Q: What does DFT (r2SCAN) give for ZrCu2Te3 in C2/m, No. 12?
A: The distance from zirconium to the closest atom in its first coordination shell is 2.760 Å and the longest Zr–neighbour distance in the first coordination sphere is 3.151 Å.

Q: What does r2SCAN+D3(BJ) give for SnTi2ZrS8 in P2/m, No. 10?
A: The distance from zirconium to the closest atom in its first coordination shell is 2.534 Å and the longest Zr–neighbour distance in the first coordination sphere is 2.576 Å.

Q: What does r2SCAN+D3(BJ) give for PbZr2GeS6Se2 in Cm, No. 8?
A: The distance from zirconium to the closest atom in its first coordination shell is 2.615 Å and the longest Zr–neighbour distance in the first coordination sphere is 2.865 Å.